Calculated properties

An O atom (bonded to 2 In and 1 Ga; 3.35 Å from the defect) at an O vacancy (charge 0; the missing O was bonded to 1 In, 1 Ga and 1 Zn; nearest metals Ga at 1.5 Å, Zn at 1.7 Å, In at 2.3 Å, Zn at 3.0 Å and Zn at 3.2 Å) in low-density non-crystalline InGaZnO₄ (mass density 5.24 g/cm³) was studied in DFT (r2SCAN) (remark: such values missed their lab check; a learned potential made the glass; the structure isn't a minimum in HSE06), where its ¹⁷O quadrupole coupling constant (C_Q) equals 3.20 MHz and its electric field gradient asymmetry parameter equals 0.15.